DFT results

- Ca6CoNiMn2O12 in R32, no. 155: mBEEF (remark: not the ground state; doubtful: it includes the strain energy of another functional's geometry) E_form -2.6 eV/atom